Simulation summary

According to DFT-r2SCAN, a freestanding nanowire (growth direction [100], diameter 2.44 nm) of cubic IrAl (Pm-3m) (104 atoms per repeat, as Al52Ir52) has a density of states at the Fermi level of 0.219 states/(eV atom). At the PBEsol on rescaled r²SCAN geometries level, a freestanding 1.3-nm-thick (110)-oriented thin film of cubic Al3Sc (Pm-3m) (9 atomic layers, both faces Al-terminated, with 4.2 H atoms/nm² adsorbed in an ordered layer on the top face) shows a density of states at the Fermi level (per atom of the conductor) of 0.422 states/(eV atom). According to DFT-r2SCAN, a free-standing 3 nm thick (10-10) film of Pd2Al3 (P-3m1) (25 atomic layers, both faces Al-terminated) has a density of states at the Fermi level of 0.225 states/(eV atom). At the LDA on PBEsol geometries level, randomly distributed substitutional Ru on Ta sites in trigonal Ta2N (P-3m1) (12.1 per 100 lattice sites, or 18% of the Ta sites) shows a density of states at the Fermi level of 0.44 states/(eV atom). At the LDA on PBEsol geometries level, randomly distributed substitutional Ti on Ni sites in orthorhombic NiSi (Pnma) (6.2 per 100 lattice sites, or 12% of the Ni sites) (remark: a cell changed shape, which a film might not allow) shows a density of states at the Fermi level of 0.40 states/(eV atom). According to DFT-PBEsol, randomly distributed substitutional Zr on Al sites in cubic NiAl (Pm-3m) (6.1 per 100 lattice sites, or 12% of the Al sites) has a density of states at the Fermi level of 0.43 states/(eV atom). At the PBEsol on rescaled r²SCAN geometries level, a freestanding nanowire (growth direction [10-10], diameter 0.78 nm) of hexagonal Ti (P63/mmc) (14 atoms per repeat) (remark: partly reconstructed from the ideal cut; a lower magnetic state may have been missed; functionals differ widely on its moments) shows a density of states at the Fermi level of 1.69 states/(eV atom). At the PBEsol on rescaled r²SCAN geometries level, a free-standing 0.56 nm diameter [110] nanowire of Al3Zr (I4/mmm) (D023 structure, 8 atoms per repeat, as Al6Zr2) (remark: partly reconstructed from the ideal cut) shows a density of states at the Fermi level of 0.940 states/(eV atom).